Computed values

## tetragonal AlPd5Hf [P4/mmm, No. 123], neutral aluminum on the palladium site (11-fold site), 56 atoms per supercell, pure elements as reference
PBEsol results
formation energy: 0.20 eV